{"compound": "Ge2PBr", "system": "freestanding sheet, biaxial in-plane strain ε = -2%", "method": "HSE03", "ionisation energy [eV]": 5.33}
{"compound": "ordered Hf0.5Zr0.5NBr", "system": "freestanding sheet", "method": "DFT-PBE", "conduction band minimum below the vacuum level [eV]": 4.51}
{"compound": "NaPb", "space_group": "R-3m", "method": "PET-MAD-S 1.6 (machine-learned potential)", "heat of formation [eV per atom]": -0.18, "measured": "NaPb (I41/acd): formation enthalpy -11 kcal/mol (298 K)"}
{"compound": "ordered HgSe0.5Te0.5", "space_group": "P3m1", "system": "lattice fixed to that of Cd2SeTe", "method": "PET-OMat-S (machine-learned potential)", "polycrystalline shear modulus in the Voigt-Reuss-Hill approximation [GPa]": 12.62, "E_Hill [GPa]": 34.35, "elastic stiffness c11 [GPa]": 59.38, "elastic stiffness c12 [GPa]": 35.84, "elastic stiffness c13 [GPa]": 27.55, "elastic stiffness c33 [GPa]": 68.35}
{"compound": "PtNi5", "space_group": "Pmmm", "system": "-2% uniaxial strain along [001]", "method": "DFT-PBE", "net magnetic moment μ [μ_B/atom]": 0.60}
{"compound": "La3Tl", "space_group": "Pm-3m", "method": "r2SCAN+D3(BJ)", "electronic density of states near the Fermi level (within about 0.2 eV) [states/eV per atom]": 1.381}
{"compound": "Hg4SeS3", "space_group": "P-43m", "method": "Stillinger-Weber (force field)", "average volume per atom [A^3/atom]": 25.8}
{"compound": "SnGeSi2O8", "space_group": "P2/m", "method": "DFT-PBEsol", "computed direct band gap [eV]": 2.428}